Task: estimate the PBE+D3(BJ) result for In3AlSb4 (space group Amm2) (remark: doubtful: it includes the strain energy of another functional's geometry).
Answer: ΔH$_{f}$ -0.04 eV/atom